DFT results

VMo (Cmmm) / DFT (r2SCAN) / V 3d PDOS at EF (states/eV/V atom): 0.99 / Mo 4d PDOS at EF (states/eV/Mo atom): 0.39
Sb₃PoO₉ (Cmcm) / DFT (r2SCAN) / formation energy per atom: -1.32 eV/atom